Simulation summary

Compound  Symmetry  System  Functional  Remark  Result
clean (100) surface of TiN  -  reaction Mo(C6H6)2 → C12H11Mo* + H* (by C-H scission, on the surface's metal atoms) at a full inhibitor layer of bis(dimethylamino)dimethylsilane (bound by SiMe2(NMe2)2 → SiC4H12N* + C2H6N*; 1.1 per nm²), 10 Pa gas pressure, 1.78 nm² cell  transition-state theory on rev-vdW-DF2//r2SCAN+rVV10  not checked against measurements; a structure isn't fully relaxed; from a constrained structure, not a true saddle; with estimated vibrations  log10 of the reaction probability per impingement at T = 250 °C -17.6
HBr-adsorbed anatase TiO2(101) (5.2 HBr/nm², initially bare)  -  periodic surface cell, 1.16 nm² in area  r2SCAN+rVV10  from a provisional projection  mean ICOHP per Br–Ti bond, added Br with 1 Ti neighbours -3.81 eV; ICOBI_avg (Br–Ti) for added Br with 1 Br–Ti bonds 0.88
cubic BAs  F-43m, No. 216  P-for-As substitution (P_As), neutral defects, 1 × 10²⁰ cm⁻³, 300 K, RTA  HSE06 (partly with r2SCAN force constants) + T-matrix and Boltzmann transport  the same calculation in r2SCAN missed its lab check  phonon frequency at 50% cumulative lattice thermal conductivity 3.9 THz; Λ_ph at 50% cumulative κ_ph 400 nm
Be-doped rutile TiO2 with 1 Be replacing Ti and 2 interstitial H per 16 formula units  -  most stable ordering identified (P1), optimized at zero stress, undistorted rutile axes labeled so that a ≤ b  LDA  not checked against measurements; the rutile cell is partly reconstructed; the rutile cell can't hold a distortion that may lower it; the cell is polar, so this may be a frozen ferroelectric's response; undoped rutile TiO2 comes out much too soft; includes local shifts around the defects  point-charge polarization with formal ionic charges 15.5 μC/cm2